Relaxed structures from a DFT study of Sb on Pt's site at the 1/2⟨110⟩ 60° dislocation in Pt (Fm-3m)

They can include metastable forms and reference structures, such as a clean host or a free molecule. Learned potentials proposed many of the starting structures, and made any amorphous part.

The defect in the dipole's cell (Pt629Sb), relaxed in PBEsol with the first 429 atoms held:
630
Lattice="42.2779 0 -0.6929 1.1936 27.1104 0.6847 0 0 8.3149" pbc="T T T"
Pt 24.826 0.915 -0.37
Pt 19.886 1.14 -0.294
Pt 26.504 3.087 -0.287
Pt 14.929 1.365 -0.198
Pt 28.166 5.28 -0.194
Pt 23.306 5.441 -0.23
Pt 25.012 7.633 -0.173
Pt 39.349 7.726 -0.17
Pt 31.406 2.979 -0.138
Pt 41.211 3.319 -0.053
Pt 33.006 5.25 -0.098
Pt 37.839 5.403 -0.083
Pt 29.799 7.508 -0.136
Pt 34.577 7.553 -0.115
Pt 26.667 9.852 -0.117
Pt 36.293 3.096 -0.031
Pt 23.578 12.271 -0.046
Pt 20.491 14.74 0.061
Pt 22.11 16.962 0.119
Pt 6.497 8.136 0.16
Pt 23.827 19.183 0.162
Pt 19.104 19.406 0.208
Pt 20.867 21.591 0.25
Pt 3.283 10.302 0.276
Pt 22.611 23.738 0.27
Pt 24.325 25.874 0.278
Pt 1.832 7.935 0.397
Pt 19.376 26.111 0.375
Pt 3.902 3.552 0.641
Pt 0.425 5.613 0.55
Pt 2.385 1.282 0.67
Pt 5.384 5.79 0.67
Pt 7.409 1.505 0.841
Pt 27.291 0.828 1.023
Pt 22.359 1.022 1.047
Pt 17.409 1.259 1.143
Pt 24.053 3.176 1.091
Pt 12.444 1.446 1.191
Pt 28.954 3.017 1.151
Pt 19.124 3.394 1.151
Pt 9.064 3.68 1.159
Pt 30.59 5.237 1.244
Pt 25.738 5.352 1.16
Pt 20.866 5.542 1.173
Pt 15.929 5.752 1.247
Pt 27.405 7.556 1.227
Pt 22.625 7.728 1.214
Pt 41.734 7.829 1.162
Pt 33.849 3.011 1.324
Pt 14.135 3.605 1.255
Pt 35.419 5.313 1.308
Pt 40.266 5.507 1.277
Pt 10.762 5.854 1.346
Pt 32.19 7.507 1.269
Pt 36.963 7.631 1.253
Pt 17.899 7.949 1.26
Pt 13.284 8.148 1.343
Pt 29.034 9.793 1.27
Pt 24.306 9.941 1.27
Pt 19.616 10.17 1.302
Pt 25.925 12.167 1.324
Pt 42.171 1.156 1.377
Pt 38.747 3.204 1.353
Pt 8.763 8.133 1.436
Pt 14.958 10.408 1.369
Pt 21.236 12.392 1.36
Pt 16.558 12.638 1.411
Pt 22.828 14.614 1.423
Pt 2.049 26.11 1.411
Pt 7.009 26.345 1.436
Pt 10.299 10.499 1.458
Pt 11.866 12.784 1.473
Pt 18.149 14.861 1.467
Pt 13.451 15.044 1.499
Pt 8.742 15.061 1.545
Pt 19.773 17.083 1.526
Pt 15.062 17.283 1.539
Pt 10.327 17.362 1.539
Pt 7.154 19.589 1.536
Pt 3.893 21.74 1.505
Pt 8.726 21.892 1.52
Pt 5.439 24.047 1.453
Pt 5.625 10.413 1.583
Pt 7.17 12.741 1.56
Pt 4.032 14.919 1.631
Pt 5.595 17.263 1.58
Pt 21.477 19.298 1.577
Pt 16.719 19.502 1.596
Pt 11.931 19.631 1.558
Pt 23.322 21.483 1.603
Pt 13.566 21.857 1.617
Pt 25.098 23.625 1.606
Pt 10.327 24.161 1.561
Pt 4.186 8.041 1.68
Pt 0.937 10.184 1.742
Pt 2.468 12.557 1.679
Pt 18.426 21.693 1.653
Pt 20.14 23.853 1.695
Pt 15.229 24.049 1.711
Pt 21.849 25.993 1.715
Pt 11.971 26.372 1.709
Pt 16.908 26.219 1.792
Pt 2.878 5.714 1.933
Pt 1.406 3.435 2.005
Pt 4.893 1.414 2.082
Pt 6.46 3.672 2.175
Pt 24.826 0.915 2.402
Pt 19.886 1.14 2.478
Pt 9.943 1.492 2.474
Pt 26.504 3.087 2.484
Pt 21.594 3.28 2.498
Pt 23.306 5.441 2.541
Pt 14.929 1.365 2.573
Pt 31.406 2.979 2.634
Pt 16.637 3.508 2.587
Pt 28.166 5.28 2.577
Pt 18.411 5.65 2.59
Pt 8.079 5.824 2.644
Pt 29.799 7.508 2.636
Pt 25.012 7.633 2.599
Pt 39.349 7.726 2.602
Pt 20.252 7.835 2.617
Pt 36.293 3.096 2.741
Pt 41.211 3.319 2.719
Pt 11.615 3.668 2.662
Pt 33.006 5.25 2.674
Pt 37.839 5.403 2.688
Pt 13.394 5.828 2.683
Pt 34.577 7.553 2.657
Pt 15.576 8.061 2.684
Pt 26.667 9.852 2.654
Pt 21.955 10.049 2.667
Pt 17.285 10.295 2.717
Pt 23.578 12.271 2.726
Pt 11.017 8.177 2.773
Pt 12.629 10.482 2.798
Pt 18.898 12.518 2.77
Pt 14.214 12.732 2.826
Pt 20.491 14.74 2.833
Pt 2.986 23.939 2.84
Pt 4.534 26.236 2.789
Pt 6.497 8.136 2.932
Pt 7.97 10.47 2.898
Pt 9.519 12.784 2.899
Pt 15.803 14.967 2.87
Pt 11.096 15.078 2.904
Pt 22.11 16.962 2.891
Pt 17.423 17.193 2.923
Pt 7.96 17.331 2.938
Pt 12.695 17.344 2.923
Pt 23.827 19.183 2.934
Pt 4.767 19.512 2.939
Pt 9.541 19.634 2.925
Pt 6.312 21.83 2.886
Pt 11.142 21.902 2.95
Pt 7.883 24.131 2.87
Pt 9.486 26.403 2.935
Pt 3.283 10.302 3.048
Pt 4.817 12.664 3.001
Pt 6.387 15.004 2.968
Pt 19.104 19.406 2.98
Pt 14.325 19.58 2.967
Pt 20.867 21.591 3.021
Pt 15.994 21.783 3.035
Pt 22.611 23.738 3.042
Pt 12.779 24.121 3.044
Pt 24.325 25.874 3.05
Pt 17.681 23.958 3.103
Pt 19.376 26.111 3.147
Pt 1.832 7.935 3.169
Pt 14.443 26.308 3.173
Pt 0.425 5.613 3.322
Pt 2.385 1.282 3.441
Pt 3.902 3.552 3.412
Pt 5.385 5.79 3.442
Pt 7.409 1.505 3.613
Pt 27.291 0.828 3.794
Pt 22.359 1.022 3.818
Pt 17.409 1.259 3.915
Pt 28.954 3.017 3.923
Pt 24.053 3.176 3.863
Pt 19.124 3.394 3.923
Pt 9.064 3.68 3.931
Pt 25.738 5.352 3.931
Pt 20.866 5.543 3.944
Pt 41.734 7.829 3.933
Pt 12.444 1.446 3.963
Pt 14.135 3.605 4.027
Pt 30.59 5.237 4.016
Pt 40.266 5.507 4.048
Pt 15.929 5.752 4.018
Pt 32.19 7.507 4.04
Pt 27.405 7.556 3.998
Pt 36.963 7.631 4.025
Pt 22.625 7.728 3.986
Pt 17.9 7.949 4.032
Pt 29.034 9.793 4.042
Pt 24.306 9.941 4.042
Pt 42.171 1.156 4.149
Pt 33.849 3.011 4.096
Pt 38.747 3.204 4.125
Pt 35.419 5.313 4.079
Pt 10.763 5.854 4.118
Pt 13.284 8.148 4.114
Pt 19.616 10.17 4.074
Pt 14.958 10.408 4.14
Pt 25.925 12.167 4.095
Pt 21.236 12.392 4.132
Pt 8.763 8.133 4.208
Pt 10.299 10.499 4.23
Pt 16.558 12.638 4.183
Pt 11.866 12.784 4.245
Pt 22.828 14.614 4.195
Pt 18.149 14.861 4.239
Pt 5.439 24.047 4.225
Pt 2.049 26.11 4.182
Pt 7.009 26.345 4.208
Pt 7.17 12.741 4.331
Pt 13.451 15.044 4.271
Pt 8.742 15.061 4.316
Pt 19.773 17.083 4.298
Pt 15.062 17.283 4.311
Pt 10.327 17.362 4.311
Pt 21.477 19.298 4.349
Pt 7.153 19.589 4.308
Pt 11.931 19.631 4.33
Pt 3.893 21.74 4.277
Pt 8.726 21.892 4.292
Pt 10.327 24.161 4.332
Pt 5.625 10.413 4.355
Pt 2.468 12.557 4.45
Pt 4.032 14.919 4.403
Pt 5.595 17.263 4.352
Pt 16.719 19.502 4.367
Pt 23.322 21.483 4.375
Pt 18.426 21.693 4.425
Pt 13.566 21.857 4.389
Pt 25.097 23.625 4.377
Pt 4.186 8.041 4.452
Pt 0.937 10.184 4.514
Pt 20.14 23.853 4.467
Pt 15.229 24.049 4.482
Pt 21.849 25.992 4.487
Pt 11.971 26.372 4.48
Pt 16.908 26.219 4.564
Pt 2.878 5.714 4.705
Pt 1.406 3.435 4.777
Pt 4.894 1.414 4.854
Pt 6.46 3.672 4.947
Pt 24.826 0.915 5.174
Pt 19.886 1.14 5.25
Pt 9.943 1.492 5.246
Pt 14.929 1.365 5.345
Pt 26.504 3.087 5.256
Pt 21.594 3.28 5.27
Pt 28.166 5.28 5.349
Pt 23.306 5.441 5.313
Pt 31.406 2.979 5.406
Pt 16.638 3.508 5.359
Pt 11.615 3.668 5.433
Pt 33.006 5.25 5.445
Pt 18.412 5.65 5.362
Pt 8.079 5.824 5.416
Pt 29.799 7.508 5.408
Pt 25.012 7.633 5.37
Pt 34.577 7.553 5.428
Pt 39.349 7.726 5.373
Pt 20.252 7.835 5.389
Pt 26.667 9.852 5.426
Pt 21.955 10.049 5.439
Pt 36.293 3.096 5.513
Pt 41.211 3.319 5.491
Pt 37.839 5.403 5.46
Pt 13.394 5.828 5.455
Pt 15.576 8.061 5.456
Pt 11.017 8.177 5.545
Pt 17.285 10.295 5.489
Pt 23.578 12.271 5.498
Pt 18.898 12.518 5.542
Pt 12.629 10.482 5.569
Pt 14.214 12.732 5.597
Pt 20.491 14.74 5.604
Pt 15.803 14.967 5.641
Pt 2.986 23.939 5.612
Pt 7.883 24.131 5.642
Pt 4.534 26.236 5.56
Pt 6.497 8.136 5.703
Pt 7.97 10.47 5.67
Pt 9.519 12.784 5.67
Pt 6.387 15.004 5.739
Pt 11.096 15.078 5.675
Pt 22.11 16.962 5.663
Pt 17.423 17.193 5.695
Pt 7.96 17.331 5.71
Pt 12.695 17.344 5.695
Pt 23.827 19.183 5.705
Pt 4.767 19.512 5.711
Pt 9.541 19.634 5.697
Pt 14.325 19.58 5.739
Pt 6.312 21.83 5.658
Pt 11.142 21.902 5.722
Pt 9.486 26.403 5.706
Pt 3.283 10.302 5.819
Pt 4.817 12.664 5.772
Pt 19.104 19.406 5.751
Pt 20.867 21.591 5.793
Pt 15.994 21.783 5.807
Pt 22.61 23.738 5.813
Pt 12.779 24.121 5.815
Pt 24.325 25.874 5.822
Pt 1.832 7.935 5.94
Pt 17.68 23.958 5.875
Pt 19.376 26.111 5.919
Pt 14.443 26.308 5.944
Pt 0.425 5.613 6.093
Pt 2.385 1.282 6.213
Pt 3.902 3.552 6.184
Pt 5.385 5.79 6.213
Pt 7.409 1.505 6.384
Pt 27.291 0.828 6.566
Pt 22.359 1.022 6.59
Pt 24.053 3.176 6.634
Pt 17.409 1.259 6.687
Pt 12.444 1.446 6.735
Pt 28.954 3.017 6.695
Pt 19.124 3.394 6.695
Pt 9.064 3.68 6.702
Pt 25.738 5.352 6.703
Pt 20.866 5.543 6.716
Pt 41.734 7.829 6.705
Pt 14.135 3.605 6.798
Pt 30.59 5.237 6.788
Pt 40.266 5.507 6.82
Pt 15.929 5.752 6.79
Pt 32.19 7.507 6.812
Pt 27.405 7.556 6.77
Pt 36.963 7.631 6.797
Pt 22.625 7.728 6.758
Pt 17.9 7.949 6.803
Pt 29.034 9.793 6.814
Pt 24.306 9.941 6.814
Pt 19.616 10.17 6.846
Pt 42.171 1.156 6.921
Pt 33.849 3.011 6.867
Pt 38.747 3.204 6.897
Pt 35.419 5.313 6.851
Pt 10.762 5.854 6.889
Pt 13.284 8.148 6.886
Pt 14.958 10.408 6.912
Pt 25.925 12.167 6.867
Pt 21.236 12.392 6.904
Pt 8.763 8.133 6.98
Pt 10.299 10.499 7.002
Pt 16.558 12.638 6.954
Pt 11.866 12.784 7.017
Pt 22.828 14.614 6.966
Pt 18.149 14.861 7.011
Pt 13.451 15.044 7.042
Pt 3.893 21.74 7.048
Pt 5.439 24.047 6.996
Pt 2.049 26.11 6.954
Pt 7.009 26.345 6.979
Pt 5.625 10.413 7.126
Pt 7.17 12.741 7.103
Pt 8.742 15.061 7.088
Pt 19.773 17.083 7.07
Pt 5.595 17.263 7.123
Pt 15.062 17.283 7.083
Pt 10.327 17.362 7.083
Pt 21.477 19.298 7.12
Pt 16.719 19.502 7.139
Pt 7.153 19.589 7.08
Pt 11.931 19.631 7.101
Pt 23.322 21.483 7.147
Pt 8.726 21.892 7.063
Pt 25.097 23.625 7.149
Pt 10.327 24.161 7.104
Pt 4.186 8.041 7.224
Pt 2.468 12.557 7.222
Pt 4.032 14.919 7.174
Pt 18.426 21.693 7.196
Pt 13.566 21.857 7.16
Pt 20.14 23.853 7.239
Pt 0.937 10.184 7.286
Pt 15.229 24.049 7.254
Pt 21.849 25.992 7.259
Pt 16.908 26.219 7.336
Pt 11.971 26.372 7.252
Pt 1.406 3.435 7.549
Pt 2.878 5.714 7.477
Pt 4.893 1.414 7.625
Pt 6.46 3.672 7.718
Pt 9.943 1.492 8.018
Pt 21.594 3.28 8.042
Pt 16.637 3.508 8.131
Pt 18.411 5.65 8.134
Pt 11.615 3.668 8.205
Pt 8.079 5.824 8.187
Pt 13.393 5.828 8.227
Pt 20.252 7.835 8.16
Pt 15.576 8.061 8.227
Pt 21.955 10.049 8.211
Pt 11.017 8.177 8.317
Pt 17.285 10.295 8.261
Pt 12.629 10.482 8.341
Pt 18.898 12.518 8.314
Pt 4.533 26.236 8.332
Pt 7.97 10.47 8.442
Pt 14.214 12.732 8.369
Pt 9.519 12.784 8.442
Pt 15.803 14.967 8.413
Pt 11.096 15.078 8.447
Pt 6.312 21.83 8.429
Pt 2.986 23.939 8.384
Pt 7.883 24.131 8.414
Pt 4.817 12.664 8.544
Pt 6.387 15.004 8.511
Pt 17.423 17.193 8.467
Pt 7.96 17.331 8.482
Pt 12.695 17.344 8.467
Pt 4.767 19.512 8.483
Pt 9.541 19.634 8.468
Pt 14.325 19.58 8.511
Pt 11.142 21.902 8.493
Pt 9.485 26.403 8.478
Pt 15.994 21.783 8.578
Pt 17.68 23.958 8.647
Pt 12.779 24.121 8.587
Pt 14.443 26.308 8.716
Pt 29.761 0.772 -0.286
Pt 40.861 10.073 -0.266
Pt 42.399 12.442 -0.337
Pt 39.261 14.584 -0.265
Pt 36.134 9.877 -0.16
Pt 37.699 12.219 -0.215
Pt 31.402 9.776 -0.116
Pt 28.276 12.092 -0.077
Pt 32.986 12.077 -0.122
Pt 29.859 14.351 -0.05
Pt 34.557 14.397 -0.139
Pt 34.726 0.797 -0.012
Pt 39.685 1.035 0.01
Pt 25.168 14.495 0.011
Pt 31.422 16.639 -0.029
Pt 32.929 19.02 0.035
Pt 26.764 16.725 0.056
Pt 28.428 18.988 0.091
Pt 30.936 21.287 0.107
Pt 25.804 21.383 0.18
Pt 27.599 23.533 0.178
Pt 29.287 25.695 0.24
Pt 32.654 23.485 0.28
Pt 34.327 25.64 0.594
Pt 39.35 25.865 0.747
Pt 36.366 21.364 0.79
Pt 37.838 23.596 0.779
Pt 42.799 23.826 0.776
Pt 41.311 21.531 0.86
Pt 39.91 19.205 1.009
Pt 40.051 12.325 1.111
Pt 41.608 14.7 1.056
Pt 38.451 16.836 1.132
Pt 38.5 9.964 1.179
Pt 35.342 12.133 1.224
Pt 36.916 14.456 1.191
Pt 32.251 0.742 1.265
Pt 33.768 9.811 1.255
Pt 30.632 12.061 1.289
Pt 32.208 14.358 1.295
Pt 33.754 16.672 1.301
Pt 35.23 19.007 1.261
Pt 37.202 0.909 1.403
Pt 27.513 14.402 1.368
Pt 29.091 16.654 1.401
Pt 24.438 16.837 1.476
Pt 30.673 18.964 1.46
Pt 26.144 19.071 1.517
Pt 28.351 21.311 1.523
Pt 33.666 21.325 1.546
Pt 2.385 19.418 1.585
Pt 30.117 23.48 1.554
Pt 26.803 25.771 1.626
Pt 0.874 17.068 1.675
Pt 31.788 25.663 1.726
Pt 35.28 23.474 2.039
Pt 36.846 25.731 2.114
Pt 41.84 25.988 2.119
Pt 40.327 23.708 2.18
Pt 42.291 19.315 2.324
Pt 38.861 21.425 2.253
Pt 42.399 12.441 2.435
Pt 40.799 16.955 2.436
Pt 29.76 0.775 2.485
Pt 40.861 10.072 2.506
Pt 39.263 14.578 2.506
Pt 37.551 19.095 2.495
Pt 36.133 9.873 2.613
Pt 32.986 12.082 2.649
Pt 37.702 12.2 2.559
Pt 34.56 14.397 2.632
Pt 36.11 16.713 2.602
Pt 31.402 9.779 2.654
Pt 28.278 12.092 2.694
Pt 29.86 14.354 2.721
Pt 31.421 16.642 2.742
Pt 34.728 0.798 2.76
Pt 39.686 1.034 2.782
Pt 25.167 14.495 2.782
Pt 26.763 16.723 2.828
Pt 32.953 19.014 2.769
Pt 28.421 18.99 2.873
Pt 31.003 21.294 2.874
Pt 1.469 21.64 2.91
Pt 27.602 23.533 2.95
Pt 3.232 17.173 3.007
Pt 25.813 21.383 2.95
Pt 32.674 23.482 3.037
Pt 29.287 25.697 3.011
Pt 1.679 14.813 3.074
Pt 34.332 25.642 3.365
Pt 36.355 21.343 3.547
Pt 42.8 23.826 3.548
Pt 39.35 25.863 3.519
Pt 41.316 21.533 3.63
Pt 37.833 23.589 3.552
Pt 41.609 14.7 3.828
Pt 39.925 19.207 3.767
Pt 40.051 12.325 3.885
Pt 38.454 16.833 3.901
Pt 32.253 0.741 4.037
Pt 33.768 9.811 4.027
Pt 38.5 9.963 3.954
Pt 35.342 12.132 3.995
Pt 36.917 14.456 3.953
Pt 35.232 18.99 4.016
Pt 30.631 12.06 4.061
Pt 27.512 14.402 4.139
Pt 32.208 14.357 4.067
Pt 33.752 16.671 4.065
Pt 37.201 0.909 4.174
Pt 29.093 16.654 4.174
Pt 24.438 16.836 4.249
Pt 30.7 18.965 4.211
Pt 26.143 19.071 4.288
Pt 28.35 21.314 4.296
Pt 33.641 21.324 4.31
Pt 30.122 23.482 4.319
Pt 0.873 17.069 4.448
Pt 2.385 19.418 4.358
Pt 26.803 25.771 4.397
Pt 31.787 25.669 4.491
Pt 35.276 23.467 4.81
Pt 36.846 25.728 4.887
Pt 41.841 25.989 4.891
Pt 38.861 21.43 5.02
Pt 40.324 23.71 4.952
Pt 42.285 19.316 5.099
Pt 42.399 12.442 5.207
Pt 40.798 16.96 5.208
Pt 37.573 19.104 5.237
Pt 29.762 0.773 5.258
Pt 40.862 10.072 5.279
Pt 37.698 12.217 5.332
Pt 39.262 14.582 5.278
Pt 31.402 9.776 5.425
Pt 36.134 9.876 5.384
Pt 32.985 12.077 5.419
Pt 34.559 14.396 5.401
Pt 36.106 16.728 5.369
Pt 34.728 0.797 5.532
Pt 28.276 12.091 5.466
Pt 29.857 14.348 5.492
Pt 31.422 16.635 5.513
Pt 39.686 1.035 5.553
Pt 25.168 14.495 5.554
Pt 26.765 16.725 5.599
Pt 28.432 18.988 5.637
Pt 32.97 19.011 5.558
Pt 30.941 21.289 5.643
Pt 25.803 21.383 5.721
Pt 1.469 21.639 5.682
Pt 27.598 23.534 5.72
Pt 1.679 14.814 5.845
Pt 3.232 17.173 5.779
Pt 32.658 23.494 5.795
Pt 29.288 25.696 5.782
Pt 34.331 25.639 6.137
Pt 36.306 21.343 6.318
Pt 37.832 23.59 6.326
Pt 42.8 23.826 6.319
Pt 39.353 25.868 6.29
Pt 41.31 21.534 6.402
Pt 39.908 19.211 6.547
Pt 41.608 14.703 6.599
Pt 38.5 9.968 6.724
Pt 40.051 12.328 6.656
Pt 36.912 14.476 6.728
Pt 38.453 16.84 6.673
Pt 32.251 0.74 6.808
Pt 33.768 9.809 6.798
Pt 30.628 12.053 6.833
Pt 35.341 12.135 6.768
Pt 32.2 14.338 6.838
Pt 33.747 16.654 6.842
Sb 35.228 19.023 6.821
Pt 37.199 0.907 6.947
Pt 27.512 14.402 6.911
Pt 29.094 16.652 6.945
Pt 24.439 16.837 7.02
Pt 30.696 18.958 6.983
Pt 26.143 19.072 7.059
Pt 2.384 19.418 7.129
Pt 28.327 21.31 7.066
Pt 33.497 21.341 7.09
Pt 30.113 23.481 7.093
Pt 0.873 17.07 7.22
Pt 26.803 25.771 7.169
Pt 31.786 25.662 7.267
Pt 35.252 23.462 7.586
Pt 40.328 23.712 7.722
Pt 36.839 25.724 7.657
Pt 41.841 25.989 7.663
Pt 38.861 21.435 7.792
Pt 42.28 19.316 7.869
Pt 40.798 16.96 7.981
Pt 37.547 19.108 8.027
Pt 36.107 16.72 8.151
Pt 1.466 21.639 8.453
Pt 1.679 14.813 8.616
Pt 3.232 17.173 8.55
